DFT results

Calculations on TiPt7 [I4/mmm] with PBEsol yield a cell volume per atom of 14.9 Å³ per atom.
With r2SCAN, we obtain for Cu substituting for Hg in Hg2Zn5Se7 [Imm2] (1 in 4) a lattice constant a of 4.036 angstrom, a lattice parameter b of 28.56 angstrom, a c-axis length of 5.784 angstrom, an avg. dopant–NN distance (4 neighbors) of 2.419 angstrom and a ΔV/V (per-atom volumes) of -2.630 %.
Calculations on a (100) slab of RuCoNi [C2/m] (film thickness 20.9 Å) with SOGGA yield a magnetic moment of 0.55 μ_B/atom.
Calculations on Au4AgSn [C2/m] with SevenNet-0 (machine-learned potential) yield a cell volume per atom of 19.1 Å³ per atom.
Calculations on a Va_{Ti} (q = 0) center in TiAgAl3 [R3m] (35 atoms per supercell, pure elements as reference) with r2SCAN yield an E_form of 2.42 eV.
Calculations on a (10-11) slab of Co2AgSn4 [R-3m] (film thickness 10.7 Å) with PBEsol yield a vacuum work function of 4.37 eV.
With r2SCAN, we obtain for a neutral In interstitial in Hf9TiIn2 [P4/mmm] (24-atom cell) an average DOS within approximately ±0.4 eV of the Fermi level of 0.844 states/eV per atom.
With r2SCAN, we obtain for a Co_{Cu} center in LuCuAs2 [P4/nmm] (1 of 8 replaced) a lattice constant a of 3.837 angstrom, a c-axis length of 9.713 angstrom, an avg. dopant–NN distance (8 neighbors) of 2.598 angstrom and a ΔV/V (per-atom volumes) of -0.086 %.
Calculations on KLi2Sb [Pmmn] with PBEsol yield a formation energy from the elements of -0.57 eV per atom.
Calculations on a (110) slab of TiV2Mo [Fm-3m] (film thickness 8.6 Å) with r2SCAN yield a nearest-neighbor distance averaged over all atoms of 2.536 angstrom, a separation of the film's two opposite outermost atomic planes of 6.665 angstrom and a shortest interatomic distance d_min of 2.485 angstrom.
With LDA, we obtain for a Rh_{Si} center (site 2 of 2) in SiSe2 [P21/c] (1 of 8 replaced) (remark: doubtful: it includes the strain energy of another functional's geometry) a ΔE_sub of 1.61 eV.
With r2SCAN, we obtain for a neutral O interstitial in Li2SrSiO4 [I-42m] (32-atom cell, from the pure elements) an E_form of 1.60 eV.
Calculations on Hf3Co [Cmcm] with r2SCAN yield a volumetric mass density of 12.91 g/cm3, a nearest-neighbor distance averaged over all atoms of 2.557 angstrom, a lattice constant a of 3.221 angstrom, a lattice parameter b of 10.81 angstrom, a c-axis length of 8.779 angstrom and an avg. distance from Hf to its 2 NNs of 2.566 angstrom.
Calculations on AgIn2Te3I [Cm] with PBEsol yield a lattice constant a of 14.58 angstrom, a lattice parameter b of 4.443 angstrom, a c-axis length of 7.818 angstrom, a volumetric mass density of 5.636 g/cm3, a nearest-neighbor distance averaged over all atoms of 2.759 angstrom and a lattice angle β of the conventional cell of 99.74 deg.
Calculations on a P_{O} center (site 2 of 4) in ScCu4In3O8 [P2/m] (1 of 16 replaced) with r2SCAN yield a lattice constant a of 5.708 angstrom, a lattice parameter b of 3.311 angstrom, a c-axis length of 11.50 angstrom, an average distance from the dopant atom to the nearest neighboring atom of 2.145 angstrom and a ΔV/V (per-atom volumes) of 0.652 %.
Calculations on Ti5Co4Al [P4/mmm] with MACE-MPA-0 (machine-learned potential) yield a formation energy from the elements of -0.38 eV per atom.